At the DFT-r2SCAN level, Al3B2NP4 (R3m) shows a formation energy per atom of -0.47 eV atom⁻¹.